Q: What does MACE-MPA-0 (machine-learned potential) give for Ti2CoNiSi2 (Amm2) ((010) biaxial strain, ε = -1.5%)?
A: The average volume per atom is 12.9 Å3/atom.

Q: What does PBEsol give for MgCoO2 (R-3m) (at 8 GPa)?
A: The average volume per atom is 8.8 Å3/atom.